Crystal	System	Theory	Bader charge on Fe for defect charge state q = +3 [e]	Bader charge on Fe for defect charge state q = +2 [e]	Bader charge on Fe for defect charge state q = +1 [e]	Bader charge on Fe for defect charge state q = 0 [e]
rhombohedral LAO	iron at an interstitial site	r2SCAN	1.41	1.13	0.84	0.54